DFT results

r2SCAN gives an O atom (bonded to 1 In, 1 Ga and 2 Zn; 3.27 Å from the defect) at an O vacancy holding one H (charge +1; as H on metal; the missing O was bonded to 1 In, 1 Ga and 1 Zn; nearest metals Ga at 1.8 Å, In at 2.3 Å, Zn at 2.6 Å, Ga at 3.3 Å and Zn at 3.5 Å) in a-In–Ga–Zn–O with cation ratio In:Ga:Zn = 2:1:1 (remark: not checked against measurements; a learned potential made the glass; without the cell's charged background, about 0.2 eV higher per unit of positive charge; with the core hole its sign may differ) an initial-state O 1s binding-energy shift (relative to its element's mean in the defect-free film) of 0.14 eV and an initial-state O 1s binding-energy shift (relative to the same atom without the defect) of 0.22 eV.

r2SCAN on r2SCAN+rVV10 geometries gives an I atom (in HfI3; bonded to Hf, and to Hf of the surface; one of 2 alike) of reacted HfI4 (split into HfI3 (on Hf and O) and I (on Hf)) on hydroxylated monoclinic HfO2(-111), with 2.3 terminal OH and 2.3 bridging OH per nm² (coverage 0.76 per nm²) (remark: other products may be lower) a Bader charge of I (ground state) of -0.56 e, a Bader charge of I (with the core hole, counting its charge) of 0.10 e and an adsorbate's gain of Bader electrons with the core hole (which overstates the charge transfer) of 0.21.

HSE06-D3(BJ)//r2SCAN+rVV10 gives the reaction C3H9Si* + NH3 → C3H11NSi + H* at a full inhibitor layer of (dimethylamino)trimethylsilane (bound by SiMe3(NMe2) + H* → SiC3H9* + C2H7N; 2.8 per nm²) on amorphous SiO2 with 4.1 OH per nm² (1.45 nm² cell) (remark: r2SCAN+rVV10 missed its lab check on layers' densities and losses; one patch of a glass that a learned potential made; the slab has a lower form) an activation barrier (from the adsorbed state) of 1.27 eV, a transition-state energy (relative to the separated reactants) of 0.94 eV, a reaction energy (from the separated reactants to the adsorbed products) of 0.23 eV, a reaction energy (from the separated reactants to the separated products) of 1.15 eV and a desorption energy of the gaseous product of 0.92 eV.

r2SCAN+rVV10//rev-vdW-DF2 gives CH3CCHC(CH2)O(ads) on the mixed Sc–Si termination of ScSi(010) (unit cell edges c < a < b) (remark: the same calculation in rev-vdW-DF2 missed its lab check) a formation energy (against CH4(g), H2O(g) and H2(g)) of 4.32 eV.

HSE06 predicts that the aluminum–vacancy pair moving on the gallium sublattice in zinc-blende AsGa (space group No. 216) (path: the lowest for long-range travel, charge -3) has a migration barrier of 2.02 eV.

rev-vdW-DF2 gives an adlayer of RuCp on Ru(10-11) (1.59 nm² cell) (remark: not checked against measurements) a mean formation energy per adsorbate (0.6 per nm², against Ru(s), CH4(g) and H2(g)) of 4.28 eV, a mean formation energy per adsorbate (1.3 per nm², against Ru(s), CH4(g) and H2(g)) of 4.30 eV, a mean formation energy per adsorbate (1.9 per nm², against Ru(s), CH4(g) and H2(g)) of 4.35 eV, a mean formation energy per adsorbate (2.5 per nm², against Ru(s), CH4(g) and H2(g)) of 4.37 eV, a mean formation energy per adsorbate (3.2 per nm², against Ru(s), CH4(g) and H2(g)) of 4.49 eV and a mean formation energy per adsorbate (3.8 per nm², against Ru(s), CH4(g) and H2(g)) of 4.57 eV.

HSE06-D3(BJ)//r2SCAN+rVV10 gives the reaction N-Ti(NMe2)3* + NH3 → N-Ti(NH2)(NMe2)2* + HNMe2 (co-reactant's ligand exchange; following N-H* + Ti(NMe2)4 → N-Ti(NMe2)3* + HNMe2; the grafted Ti is bonded to one NH of the surface) on (0001) surface of β-Si3N4 covered by 6.0 NH2 and 6.0 NH per nm² (1.50 nm² supercell) (remark: r2SCAN+rVV10 missed its lab check on barriers) an activation barrier (from the adsorbed state) of 0.81 eV, a transition-state energy (relative to the separated reactants) of 0.47 eV and a reverse barrier (from the adsorbed products) of 0.23 eV.

r2SCAN gives a Ga atom (neighbours O at 1.81, 1.82 and 1.84 Å; H at 1.56 Å; nearest metal Ga at 2.81 Å; 1.56 Å from the defect) at an O vacancy holding two H (charge +2; as one H on metal and a hydroxyl; the missing O was bonded to 3 Ga; nearest metals Ga at 1.8 Å, Ga at 1.9 Å, Ga at 2.2 Å, Ga at 3.4 Å and Ga at 3.7 Å) in a-GaZnO (Ga:Zn = 5:1) (remark: such values missed their lab check; a learned potential made the glass) a quadrupole coupling C_Q of ⁷¹Ga of -14.0 MHz and a field-gradient asymmetry η of 0.86.

r2SCAN with HSE06 band edges gives a ruthenium-for-zirconium substitution in polar orthorhombic O2Zr a zero phonon line (hole capture at charge -1) of 2.86 eV, a relaxation energy (hole capture at charge -1) of 0.83 eV, a mean phonon energy (hole capture at charge -1) of 64 meV, a lower bound on the Huang Rhys factor (hole capture at charge -1) of 12.9, a classical barrier to nonradiative capture (hole capture at charge -1) of 1.25 eV and an emission width at 300 K (hole capture at charge -1) of 0.59 eV.

LAK on r2SCAN geometries predicts that an O atom (bonded to 2 Ga and 1 Zn at 1.84 to 2.03 Å) in amorphous InGaZnO4 (a-InGaZnO4) (sample 8, generated by quenching, no defect introduced) (remark: such values missed their lab check; a learned potential made the glass) has a quadrupole coupling C_Q of ¹⁷O of -3.30 MHz.

transition-state theory on rev-vdW-DF2//r2SCAN+rVV10 (no better than guessing on published processes) predicts that the initial uptake of bis(ethylcyclopentadienyl)ruthenium after the inhibitor 3-hexyne (100 Pa; a layer with a one-molecule gap in each cell wherever it stays) on bare W(110) surface versus a methylated amorphous SiO2 surface used to model SiOCH, with 2.8 Si-CH3 and 1.4 OH per nm² (precursor partial pressure 10 Pa) (remark: this method missed its lab check on sticking probabilities; first steps on ideal surfaces, not a film's selectivity; one patch of a glass that a learned potential made; the slab may have a lower form; this approach missed its lab check on selectivity; uptake on SiOCH may be too high; uptake on W(110) may be too low) has a log10 of the uptake rate on W(110) over that on SiOCH (250 °C) of 11.2 and a log10 of the uptake rate on W(110) over that on SiOCH (350 °C) of 8.7.

PBEsol + Boltzmann transport with a constant mean free path predicts that ε-InNi (cell and coordinates from the r²SCAN meta-GGA) (remark: the same calculation in r2SCAN missed its lab check; so anisotropic that a polycrystal's value can lie far from the mean) has an apparent carrier density from the size of the mean Hall coefficient at 295 K of 1.80 ×10²² cm⁻³ and a Hall mobility at 295 K per nm of mean free path of 2.66 cm²/(V s).

PBEsol gives Pd5B2 (space group C2/c) (r2SCAN structure, axes b < c < a) a product ρλ of resistivity and mean free path (constant mean free path, from the conductivity's mean over directions) of 15.2 ×10⁻¹⁶ Ω m².

r2SCAN + T-matrix and Boltzmann transport gives a cobalt-for-magnesium substitution in periclase (MgO) (charge state 0, 3 unpaired spins) (remark: this method missed its lab check; leaves out scattering by the defect's spin or reorientation) a lattice thermal conductivity at 300 K (1e17 defects/cm³) of 53.8 W/(m K), a lattice thermal conductivity at 300 K (1e18 defects/cm³) of 53.6 W/(m K), a lattice thermal conductivity at 300 K (1e19 defects/cm³) of 52.4 W/(m K), a lattice thermal conductivity at 300 K (1e20 defects/cm³) of 45.6 W/(m K) and a lattice thermal conductivity at 300 K (1e21 defects/cm³) of 28.4 W/(m K).

r2SCAN predicts that Ti solute atom in the [001]-tilt Σ5 (210) symmetric grain boundary of bcc Mo (areal solute density 1/0.89 nm⁻²) (remark: not checked against measurements) has a free-surface segregation energy from a substitutional site in bulk Mo (negative if bound) (solute at its most stable site on either fracture surface) of -0.24 eV.

PBEsol gives the Al3Sc(111)/Cl/Al3Sc(111) contact (L1_2 leads, 3.5 Cl atoms/nm²) (lower layer first, close-packed directions parallel, aligned electrodes) (remark: the same calculation in r2SCAN missed its lab check; an idealized interface) a work of separation (at the weakest cut) of 1.44 J/m².

r2SCAN + Boltzmann transport with a constant mean free path predicts that Be2Re (space group No. 194) (cell and coordinates from the r²SCAN meta-GGA) (remark: not checked against measurements) has a transverse orbital magnetoresistance Δρ/ρ (averaged over three axes, with field times mean free path at 100 T nm) of 1.2 %, a transverse orbital magnetoresistance Δρ/ρ (averaged over three axes, with field times mean free path at 1000 T nm) of 38 %, a longitudinal orbital magnetoresistance Δρ/ρ (averaged over three axes, with field times mean free path at 100 T nm) of 0.61 % and a longitudinal orbital magnetoresistance Δρ/ρ (averaged over three axes, with field times mean free path at 1000 T nm) of 14 %.

transition-state theory on rev-vdW-DF2//r2SCAN+rVV10 predicts that bis(cyclopentadienyl)dihydridomolybdenum adsorbed on TiN(111) with a full monolayer of O at the next-layer N lattice sites and 1/3 ML H bonded to O (surface cell area 0.93 nm²) (remark: not checked against measurements) has a Arrhenius activation energy of molecular desorption (250 °C) of 0.85 eV, a log10 of the rate constant of molecular desorption in s⁻¹ (150 °C) of 7.4, a log10 of the rate constant of molecular desorption in s⁻¹ (250 °C) of 9.3, a log10 of the rate constant of molecular desorption in s⁻¹ (350 °C) of 10.6 and a log10 of the rate constant of molecular desorption in s⁻¹ (450 °C) of 11.5.

LAK gives BNiTa (space group No. 63) (DFT-r2SCAN optimised structure, c0 < a0 < b0) a ballistic conductance per area (across the (001) plane) of 0.483 ×10¹⁵ S/m², a ballistic conductance per area (across the (100) plane) of 0.552 ×10¹⁵ S/m², a ballistic conductance per area (across the (010) plane) of 0.219 ×10¹⁵ S/m², a ballistic conductance per area (across the (110) plane) of 0.541 ×10¹⁵ S/m², a ballistic conductance per area (across the (101) plane) of 0.520 ×10¹⁵ S/m² and a ballistic conductance per area (across the (011) plane) of 0.472 ×10¹⁵ S/m².

ωB97M-V/SMD//B3LYP-D4 predicts that the aqueous cleavage of the Si-Cl bond of SiH3-Cl by F⁻ (3 further explicit waters, etchant at 1 mol/L, associative path) (remark: this method missed its lab check; the change with temperature is unreliable; rough, as its top isn't a saddle) has a Gibbs energy barrier at 80 °C (largest rise from the reactants or any minimum reached first) of 37.6 kJ/mol and a log10 of the Eyring rate per bond in s⁻¹ (80 °C, 1 mol/L of etchant) of 7.3.

transition-state theory on ωB97M(2)//PBE0-D3(BJ) gives the gas-phase reaction Hf(MeCp)2Me(OMe) + H2O → Hf(MeCp)Me(OH)(OMe) + MeCpH (remark: not checked against measurements; the barrier from the reactants' complex may be much higher) a log10 of the rate per molecule in s⁻¹ under 100 Pa of the co-reactant (200 °C) of -7.9, a log10 of the rate per molecule in s⁻¹ under 100 Pa of the co-reactant (300 °C) of -6.1 and a log10 of the rate per molecule in s⁻¹ under 100 Pa of the co-reactant (400 °C) of -4.9.

ωB97M-V//ωB97X-D3(BJ) gives the gas-phase dissociative electron attachment e⁻ + C2H5Br → CH2BrCH2 + H⁻ (parent molecule: bromoethane) (remark: not checked against measurements) a thermochemical threshold energy at 0 K of 3.45 eV.

transition-state theory on HSE06-D3(BJ)//r2SCAN+rVV10 gives the reaction O-H* + MoCl5 → O-MoCl4* + HCl at a full inhibitor layer of ethanol (bound by EtOH + OH* → C2H5O* + H2O; 3.4 per nm²), less one molecule per cell, on a-MoO3 surface (4.1 OH nm⁻²) representing the native oxide of molybdenum (1.46 nm² supercell, gas pressure 10 Pa) (remark: not checked against measurements; a structure isn't fully relaxed; from a constrained structure, not a true saddle; its electronic state is in doubt; one patch of a glass that a learned potential made; the separated products may be too high; the top may be a constrained point on the way into the layer; with estimated vibrations) a log10 of the net rate per site in s⁻¹, ignoring competing reactions (250 °C) of 4.1, a log10 of the net rate per site in s⁻¹, ignoring competing reactions (400 °C) of 3.6 and a log10 of the net rate per site in s⁻¹, ignoring competing reactions (550 °C) of 2.9.

rev-vdW-DF2 gives adsorbed CH3C(CH2)OH on Ir(111) (remark: this method missed its lab check) an adsorption energy (negative if bound) of -1.58 eV and a formation energy (against CH4(g), H2O(g) and H2(g)) of 1.77 eV.

HSE06-D3(BJ)//r2SCAN+rVV10 predicts that the reaction AlI* + F* + SiI4(g) → AlI2* + SiFI3(g) at a top Al atom (originally bonded to 2 O and 2 F) on a-Al2O3 surface, F surface density 7.2 nm⁻² (1.11 nm² supercell) (remark: not checked against measurements; a state may be metastable; one patch of a glass that a learned potential made; the surface is metastable, as it has a lower form) has a reaction energy of the ligand's uptake of -0.17 eV.

r2SCAN+rVV10 gives an unsaturated bond on a Ga atom bonded to three N atoms, close to the interface of Si3N4 on the polar faces of GaN (0.6 Å into the GaN from interface 1, the Ga face, (0001), of GaN against Si3N4, total charge 0, reaction: Ga• + H2 → Ga-H + H) (remark: one path at one site in one model; the released atom ends up bonded, not free; the H2 is bound to the site; not checked against measurements) an energy of the initial state relative to the neutral dangling bond alone and H2 in the gas of 0.55 eV, an energy of the transition state relative to the neutral dangling bond alone and H2 in the gas of 1.16 eV, an energy of the final state relative to the neutral dangling bond alone and H2 in the gas of -0.10 eV and a reaction energy from separated reactants to separated products of 1.27 eV.

PBEsol (partly with r2SCAN force constants) + T-matrix and Boltzmann transport gives a silicon-for-arsenic substitution in zinc-blende AlAs (charge state -1, free-carrier scattering neglected, defect concentration 1 × 10²⁰ cm⁻³) (remark: the same calculation in r2SCAN missed its lab check on dopants that give free carriers; the defect's scattering is probably a little low) a lattice thermal conductivity at 200 K of 76.6 W/(m K), a lattice thermal conductivity at 400 K of 37.8 W/(m K) and a lattice thermal conductivity at 600 K of 24.1 W/(m K).

scalar-relativistic PBE0 predicts that an isolated pair of neutral Ca and Co atoms (lowest electronic state found, relative to the separate atoms) (remark: not checked against measurements) has an interaction energy (0.2 Å apart) of 10126.0 eV, an interaction energy (0.25 Å apart) of 6265.1 eV, an interaction energy (0.3 Å apart) of 4021.1 eV, an interaction energy (0.35 Å apart) of 2693.2 eV, an interaction energy (0.4 Å apart) of 1884.9 eV and an interaction energy (0.45 Å apart) of 1372.4 eV.

r2SCAN predicts that an O atom (bonded to 1 In and 3 Zn; 2.90 Å from the defect) at an O vacancy holding one H (charge -1; as H on metal; the missing O was bonded to 2 In and 2 Zn; nearest metals Zn at 1.9 Å, In at 1.9 Å, Zn at 2.3 Å, In at 2.6 Å and Zn at 3.7 Å) in a-In–Ga–Zn–O with cation ratio In:Ga:Zn = 2:1:3 (remark: not checked against measurements; a learned potential made the glass; it may ionize in a larger cell; metals trap two of the electrons, and in HSE06 such forms are almost never as stable as charge +1; without the cell's charged background, about 0.2 eV higher per unit of positive charge; with the core hole its sign may differ) has an initial-state O 1s binding-energy shift (relative to its element's mean in the defect-free film) of -0.38 eV and an initial-state O 1s binding-energy shift (relative to the same atom without the defect) of -0.12 eV.

scalar-relativistic r2SCAN predicts that the Ca + Bi system (two neutral atoms in free space) (lowest state identified, spin-unrestricted SCF) has an expectation value of S² (2.2 Å apart) of 0.76, an expectation value of S² (2.4 Å apart) of 0.87 and an expectation value of S² (2.6 Å apart) of 0.90.

transition-state theory on rev-vdW-DF2//r2SCAN+rVV10 (no better than guessing on published processes) gives the initial uptake of (2,4-dimethylpentadienyl)(ethylcyclopentadienyl)ruthenium after the inhibitor butylphosphonic acid (100 Pa; a layer with a one-molecule gap in each cell wherever it stays, which leaves SiOCH with none) on bare Ru(0001) surface versus a methylated amorphous SiO2 surface used to model SiOCH, with 2.8 Si-CH3 and 1.4 OH per nm² (precursor partial pressure 10 Pa) (remark: this method missed its lab check on sticking probabilities; first steps on ideal surfaces, not a film's selectivity; one patch of a glass that a learned potential made; the slab may have a lower form; this approach missed its lab check on selectivity; uptake on Ru(0001) is rough; uptake on SiOCH may be too low) a log10 of the uptake rate on Ru(0001) over that on SiOCH (250 °C) of -20.3.

LAK on r2SCAN geometries gives an In atom (bonded to 6 O; 3.64 Å from the defect) at interstitial H (charge -1; as H on metal; nearest metals In at 1.8 Å, In at 2.0 Å, Ga at 2.8 Å, Zn at 3.3 Å and Zn at 3.4 Å) in a-In–Ga–Zn–O with cation ratio In:Ga:Zn = 4:2:3 (remark: such values missed their lab check, which had only other elements; a learned potential made the glass; usually not the lowest form at this charge; includes a lasting rearrangement of the glass; the sign means little, as η is near 1) a quadrupole coupling C_Q of ¹¹⁵In of 131 MHz.